{"formula": "silicon carbide", "sg": "I4̄", "xc": "MS2", "effective mass of electrons [m_e]": 0.29, "measured": "SiC (phase not stated): electron mass 0.6 m_e"}
{"formula": "TeSe", "sg": "P6₃/mmc", "xc": "PET-OMAD-S (machine-learned potential)", "ΔHf [eV/atom]": 0.14}
{"formula": "wolframite-type magnesium tungstate", "case": "-1% [010] uniaxial strain", "xc": "HSE06", "calculated band gap [eV]": 4.89, "measured": "unstrained MgWO4 (wolframite, P2/c): band gap 4.06 eV (direct, optical absorption)"}
{"formula": "K2NaYCl6", "sg": "R-3", "case": "-3% biaxial strain in the (0001) plane", "xc": "HSE06", "a-axis length [Å]": 7.291, "c lattice constant [Å]": 18.85, "D_calc [g/cm3]": 2.312, "average nearest-neighbor distance [Å]": 2.731, "smallest first-neighbour distance of sodium [Å]": 2.762, "longest Na–neighbour distance in the first coordination sphere [Å]": 2.762}